Calculated properties

Calculations on tetragonal TiSiO4 (P-42_1m, tetragonal) with SevenNet-0 (machine-learned potential) yield an arithmetic mean of the Voigt and Reuss shear moduli of 133.0 GPa, a polycrystalline Young's modulus (Hill) of 337.6 GPa, a stiffness matrix element C11 of 317.1 GPa, a stiffness matrix element C12 of 173.5 GPa, a stiffness matrix element C13 of 180.5 GPa and a stiffness matrix element C33 of 560.5 GPa. Calculations on trigonal Mg4SiGeO8 (P3m1, trigonal) with rigid-ion Morse (force field) yield an arithmetic mean of the Voigt and Reuss shear moduli of 49.31 GPa, a polycrystalline Young's modulus (Hill) of 128.6 GPa, a maximum phonon frequency at Γ (simulation cell) of 886.7 cm⁻¹, an alloy formation enthalpy from the P-3m1 parent compounds Mg2SiO4 and Mg2GeO4 of 1.115 meV atom⁻¹, a Poisson's ratio (Voigt–Reuss–Hill average) of 0.304 and an aggregate compressional wave velocity VP of 7.094 km s⁻¹. With PET-OMat-S (machine-learned potential), we obtain for PtNi2B (Cmcm) an arithmetic mean of the Voigt and Reuss shear moduli of 57.29 GPa, a polycrystalline Young's modulus (Hill) of 158.2 GPa, a Poisson's ratio (Voigt–Reuss–Hill average) of 0.381, an aggregate compressional wave velocity VP of 4.866 km s⁻¹, a shear sound speed (polycrystalline) of 2.136 km s⁻¹ and a θD from elastic constants of 326.0 K. Calculations on triclinic Pt4Se3S (P-1, triclinic) with PET-OMat-S (machine-learned potential) yield an arithmetic mean of the Voigt and Reuss shear moduli of 38.02 GPa, a polycrystalline Young's modulus (Hill) of 103.4 GPa, a maximum phonon frequency at Γ (simulation cell) of 372.7 cm⁻¹, an alloy formation enthalpy from the P42/m parent compounds PtS and PtSe of 2.161 meV atom⁻¹, a Poisson's ratio (Voigt–Reuss–Hill average) of 0.360 and an aggregate compressional wave velocity VP of 3.956 km s⁻¹. Calculations on tetragonal Hf8Si (I4/mmm, tetragonal) with PET-OMat-S (machine-learned potential) yield an arithmetic mean of the Voigt and Reuss shear moduli of 52.45 GPa, a polycrystalline Young's modulus (Hill) of 134.9 GPa, a stiffness matrix element C11 of 171.6 GPa, a stiffness matrix element C12 of 63.85 GPa, a stiffness matrix element C13 of 80.34 GPa and a stiffness matrix element C33 of 152.7 GPa. Calculations on tetragonal LaTiIr2Ga (I-4m2, tetragonal) with PET-OMat-S (machine-learned potential) yield an arithmetic mean of the Voigt and Reuss shear moduli of 22.23 GPa, a polycrystalline Young's modulus (Hill) of 63.11 GPa, a stiffness matrix element C11 of 154.4 GPa, a stiffness matrix element C12 of 113.9 GPa, a stiffness matrix element C13 of 114.0 GPa and a stiffness matrix element C33 of 189.7 GPa. With PET-OMat-S (machine-learned potential), we obtain for tetragonal Pt6Cu3NiAl6 (I4mm, tetragonal) an arithmetic mean of the Voigt and Reuss shear moduli of 49.92 GPa, a polycrystalline Young's modulus (Hill) of 134.2 GPa, a maximum phonon frequency at Γ (simulation cell) of 403.7 cm⁻¹, an alloy formation enthalpy from the P4mm parent compounds Pt3Cu2Al3 and Pt3Ni2Al3 of -14.94 meV atom⁻¹, a Poisson's ratio (Voigt–Reuss–Hill average) of 0.344 and an aggregate compressional wave velocity VP of 4.296 km s⁻¹. Calculations on HgVO3 (P-1) with rev-vdW-DF2 yield an arithmetic mean of the Voigt and Reuss shear moduli of 16.70 GPa, a polycrystalline Young's modulus (Hill) of 43.95 GPa and a Poisson's ratio (Voigt–Reuss–Hill average) of 0.316.